Task: estimate the DFT-r2SCAN result for O_i at the core of the undissociated 60° dislocation in Si (#227) (Burgers vector 1/2⟨110⟩, line along ⟨110⟩, glide plane (111), core structure: glide set, with a 5/7 ring and its core atoms paired along the line, one defect per 15.4 Å of line) (remark: this method missed its lab check).
Answer: binding energy to the dislocation (positive = attractive) at a Fermi level 0.21 eV above the VBM 1.44 eV and binding energy to the dislocation (positive = attractive) at a Fermi level 0.34 eV above the VBM 1.44 eV